{"formula": "tetragonal In4SnTeBr4", "sg": "P-4m2", "xc": "HSEsol", "formation energy [eV/atom]": -0.59}